Calculated properties

With r²SCAN+rVV10 with HSE06 band edges, we obtain for R-3 Mo3Te4(10-11) on R-3 ZnPtF6(01-12) (remark: this method failed a lab check: a barrier's change between two metals on one substrate) a φBn of 0.71 eV and a φBp of 3.56 eV.